ScZr<sub>29</sub>In<sub>5</sub>CBi<sub>18</sub> (No. 149) by r²SCAN => net moment 0.00 μB per atom
MgZr2Nb2Al5 (R-3m) by r²SCAN => mean energy of a set of vacancies 1.98 eV
Zr<sub>7</sub>N<sub>9</sub> (No. 162) by r²SCAN => volume 13.5 Å³ per atom
KCa<sub>4</sub>Fe<sub>2</sub>TiSbO<sub>11</sub> (No. 4) by r²SCAN => volume 14.0 Å³ per atom
BeHfN2 (P3m1) by r²SCAN => density 8.60 g/cm³, energy above competing phases 148 meV/atom, cohesive energy 6.41 eV/atom
KAg<sub>2</sub>Au<sub>3</sub>(10-11) slab (No. 191) by r²SCAN => adsorption energy of CO by r2SCAN -0.61 eV
Cu<sub>2</sub>InBS<sub>4</sub> (No. 82) by r2SCAN+rVV10 => net moment 0.00 μB per atom
G-phase Ta<sub>6</sub>Ni<sub>16</sub>Ge<sub>7</sub>, carbon interstitial (C<sub>i</sub>) by r²SCAN => binding energy of one added C atom 2.31 eV, volume that one added C atom takes up 0.7 Å³, change of the cell's net moment with one C atom added 0.00 μB
Sr<sub>2</sub>Al<sub>3</sub>O<sub>6</sub> (No. 217) by r²SCAN => net moment 0.00 μB per atom
MgBeS<sub>2</sub> (No. 122) by DD-RSH-CAM => calculated band gap 5.00 eV
W<sub>5</sub>Mo<sub>3</sub>Se<sub>8</sub>S<sub>16</sub> (No. 5) by HSE06+D3 => energy of formation -0.64 eV per atom
LiCu<sub>6</sub>O<sub>8</sub>(02-1) slab (No. 2) by r²SCAN => adsorption energy of F by r2SCAN 0.48 eV
L10 MnGa(101) slab by r²SCAN => work function 4.54 eV
TlInP<sub>2</sub> (No. 122) by r²SCAN => net moment 0.00 μB per atom
manganese disilicide(001) slab (No. 12), spin polarization neglected by r²SCAN => ionization potential 4.91 eV
Rb<sub>2</sub>MgZn<sub>2</sub>Si<sub>2</sub>H<sub>10</sub>(01-1) slab (No. 2) by r²SCAN => ionization potential 5.44 eV